Simulation summary

hybrid DFT (HSE06) predicts that Co3NiGeSi3 (space group R3, #146) has a theoretical electronic band gap of 0.00 eV.